{"formula": "orthorhombic Co₃NiIn₁₂", "sg": "Amm2", "case": "at 1.5 GPa", "xc": "PBEsol", "mean atomic volume [A^3/atom]": 20}